- CuAu-type CuInTe$_2$: PET-MAD-S 1.6 (machine-learned potential) energy relative to the I-42d structure 1.42 meV/atom